Calculated properties

Task: estimate the r²SCAN result for delafossite copper aluminum dioxide (space group R-3m, rhombohedral).
Answer: maximum directional lattice thermal conductivity at 300 K from the Boltzmann transport equation with r2SCAN 74.37 W/m-K

Task: estimate the r²SCAN result for MgRh2S4 (space group Fd-3m).
Answer: maximum directional lattice thermal conductivity at 300 K from the Boltzmann transport equation with r2SCAN 24.26 W/m-K

Task: estimate the r2SCAN+rVV10 result for NaGaO2 (space group Pna21).
Answer: maximum directional lattice thermal conductivity at 300 K from the Boltzmann transport equation with r2SCAN 10.89 W/m-K

Task: estimate the r²SCAN result for Ag2CdGeS4 (space group Pmn21, orthorhombic).
Answer: maximum directional lattice thermal conductivity at 300 K from the Boltzmann transport equation with r2SCAN 0.81 W/m-K

Task: estimate the r2SCAN+rVV10 result for Zn4SeS3 (space group P-43m, cubic).
Answer: maximum directional lattice thermal conductivity at 300 K from the Boltzmann transport equation with r2SCAN 21.72 W/m-K and ΔκL/κL from natural to isotopically pure composition (r2SCAN+vdW, 300 K) 6.3 %

Task: estimate the r²SCAN result for CaY2Te4 (space group Pnma, orthorhombic) (temperature: 300).
Answer: maximum directional lattice thermal conductivity at 300 K from the Boltzmann transport equation with r2SCAN 2.39 W/m-K, κL (avg., isotopically pure, 300 K, r2SCAN-BTE) 1.69 W/m-K, four-phonon scattering rate of heat-carrying phonons normalized to their total rate at 300 K (Boltzmann equation, r2SCAN functional) 6.7 %, phonon mean free path at 50% cumulative lattice thermal conductivity at 300 K (BTE, r2SCAN) 22.0 nm, κph,a (300 K, r2SCAN BTE) 1.42 W/m-K and κph(300 K) parallel to b from the Peierls–Boltzmann equation at the r²SCAN level 2.39 W/m-K

Task: estimate the r²SCAN result for zinc-blende MgSe (space group F-43m).
Answer: maximum directional lattice thermal conductivity at 300 K from the Boltzmann transport equation with r2SCAN 26.86 W/m-K

Task: estimate the r2SCAN+rVV10 result for LaGaTe2 (space group P21/m, monoclinic).
Answer: maximum directional lattice thermal conductivity at 300 K from the Boltzmann transport equation with r2SCAN 1.08 W/m-K

Q: What does r²SCAN give for BaTiTeO6 (space group P312, trigonal)?
A: The maximum directional lattice thermal conductivity at 300 K from the Boltzmann transport equation with r2SCAN is 5.87 W/m-K.

Q: What does r2SCAN+rVV10 give for Mg2In2S5 (space group P-3m1)?
A: The maximum directional lattice thermal conductivity at 300 K from the Boltzmann transport equation with r2SCAN is 7.90 W/m-K.

Task: estimate the r2SCAN+rVV10 result for K2NaGaAs2 (space group Ibam, orthorhombic).
Answer: maximum directional lattice thermal conductivity at 300 K from the Boltzmann transport equation with r2SCAN 2.71 W/m-K

Q: What does r²SCAN give for BeZnGe2As4 (space group I-4, tetragonal)?
A: The maximum directional lattice thermal conductivity at 300 K from the Boltzmann transport equation with r2SCAN is 28.86 W/m-K.

Task: estimate the r²SCAN result for ZnIn2SnP4 (space group I-42m, tetragonal).
Answer: maximum directional lattice thermal conductivity at 300 K from the Boltzmann transport equation with r2SCAN 38.95 W/m-K

Q: What does r2SCAN+rVV10 give for CaIr2P2 (space group P3221, trigonal)?
A: The maximum directional lattice thermal conductivity at 300 K from the Boltzmann transport equation with r2SCAN is 6.75 W/m-K.

Task: estimate the r2SCAN+rVV10 result for 4H-SnSe2 (space group P63mc).
Answer: maximum directional lattice thermal conductivity at 300 K from the Boltzmann transport equation with r2SCAN 9.80 W/m-K

Q: What does r²SCAN give for Cu2CdSnSeS3 (space group Cm, monoclinic)?
A: The maximum directional lattice thermal conductivity at 300 K from the Boltzmann transport equation with r2SCAN is 5.80 W/m-K.